Simulation summary

(CH3)2NNH2 on Ru(0001) with 1.3 cod nm⁻² preadsorbed (1.59 nm² cell, cod: 1,5-cyclooctadiene) was studied in rev-vdW-DF2, where its net Bader charge of the adsorbate equals 0.10 e, its Δφ on adsorption equals -0.60 eV and its top harmonic vibrational frequency of the adsorbed species equals 3324 cm^-1.

Ir(MeCp)(cod) adsorbed on Ir(211) precovered with 7.7 NH per nm² (1.82 nm² cell, cod: 1,5-cyclooctadiene) was studied in rev-vdW-DF2, where its net Bader charge of the adsorbate equals -0.03 e, its Δφ on adsorption equals 0.06 eV and its top harmonic vibrational frequency of the adsorbed species equals 3136 cm^-1.